Simulation summary

We ran PBEsol at r2SCAN's lattice on a H interstitial complexed with a substitutional S impurity at the O site (Hᵢ–S_O) in baddeleyite-type hafnium oxide (charge +1, at a 3-fold site of O, C1 symmetry, local vibrational mode: the highest of 2, mainly a stretch of O-H) and found that its harmonic wavenumber is 3329 cm-1.

We ran PBEsol on the coherent Rh(111)/Ru(0001) interface doped with O (one solute atom per 0.75 nm², matched at 1:1 surface cells, rotated by 0°, Ru strained by -0.6% and -0.6%) (remark: the same calculation in r2SCAN missed its lab check; an idealized interface, with no sites tried inside the Ru; the conductor would break within itself first) and found that its Rice-Wang change in the work of separation per solute atom (negative if embrittling) (solute on the Rh fracture surface) is -3.37 eV.

We ran harmonic transition-state theory on RPBE//rev-vdW-DF2 on CCCC* → 2 C2* on the Ru/Si-terminated (110) surface of CsCl-type RuSi and found that its log10 of the backward rate constant in s⁻¹ (300 °C, per site at unit coverages) is 4.4.

We ran r2SCAN with HSE06 band edges on a substitutional W impurity at the Al site (WAl) in ScAl₇N₈ [Cm] (an ordered alloy, on the 2a site with 4 N neighbours at a mean 1.91 Å) (remark: spin-orbit coupling matters here, and is left out; less sure for a partly filled d or f shell; the host's gap may be too narrow) and found that its transition level above valence band (+2/+1) is 2.58 eV, its transition level below conduction band (+2/+1) is 2.77 eV, its transition level above valence band (+1/0) is 3.72 eV, its transition level below conduction band (+1/0) is 1.63 eV, its transition level above valence band (0/-1) is 4.50 eV and its transition level below conduction band (0/-1) is 0.84 eV.

When 3C-SiC (F-43m) with Sb on 3.7% of the C sites (1.8×10²¹ cm⁻³) (periodic array of neutral dopants, at the undoped r2SCAN lattice, no spin-orbit coupling) is calculated with TASK on r2SCAN geometries (remark: the same calculation in HSE06 missed its lab check), the optical effective mass of the electrons is 0.357 m_e and the unscreened plasma energy is 2.63 eV.

We ran PBE0-D3(BJ)//ωB97X-D3(BJ) on the gas-phase dissociative electron attachment e⁻ + WO2(NMe2)2 → WO2(NMe2) + NMe2⁻ (remark: not checked against measurements) and found that its thermochemical threshold energy at 0 K is 3.38 eV.

When a substitutional Zr impurity at the Si site (ZrSi) in α-silicon nitride [P31c] (on the 6c site with 4 N neighbours at a mean 1.74 Å) is calculated with HSE06, the emission width at 300 K (hole capture at charge -1) is 0.67 eV.

When gaseous Zn(dmae)2 (name: bis(2-dimethylaminoethoxo)zinc) is calculated with binary-encounter-Bethe (BEB) theory on Hartree-Fock orbitals with an ωB97M-V threshold (remark: not checked against measurements), the total electron-impact ionization cross section at 70 eV is 29.4 Å², the total electron-impact ionization cross section at 100 eV is 29.5 Å², the total electron-impact ionization cross section at 200 eV is 24.6 Å², the total electron-impact ionization cross section at 500 eV is 15.1 Å² and the total electron-impact ionization cross section at 1000 eV is 9.39 Å².

We ran HSE06 on r2SCAN geometries on an O atom (bonded to 2 In and 2 Zn at 2.00 to 2.15 Å) in amorphous In-Ga-Zn oxide (In:Ga:Zn = 5:1:6) (defect-free, quenched sample 4) (remark: such values missed their lab check; a learned potential made the glass) and found that its quadrupole coupling C_Q of ¹⁷O is -2.30 MHz.

When SiO/CoSi(100) with mixed Co/Si termination is calculated with RPBE//rev-vdW-DF2 (remark: the same calculation in rev-vdW-DF2 missed its lab check), the adsorption energy (negative if bound) is -1.96 eV and the formation energy (against H2O(g), SiH4(g) and H2(g)) is -0.60 eV.

When the decomposition of surface-bound Al(CH₃)₂Cl to surface-bound Al(CH₃)₂ and chlorine adatom on Ni(111) is calculated with rev-vdW-DF2 (remark: this method missed its lab check; a bond is so stretched that an adsorbate may be little more than its pieces; a pose with a barely broken bond is lower; the path may not begin at the reactant's pose; it probably has a faster way to split), the activation barrier from the adsorbed reactant is 0.02 eV.

When off-center H on Ni's site in Ni2Al3 [P-3m1] is calculated with RPBE (remark: not checked against measurements), the formation energy relative to that of H's most stable site (extreme Ni-rich limit, where a native defect costs no energy) is 0.95 eV, the formation energy relative to that of H's most stable site (extreme Al-rich limit, where a native defect costs no energy) is 0.05 eV and the formation energy relative to that of H's most stable site (chemical potentials midway between their two extremes) is 0.50 eV.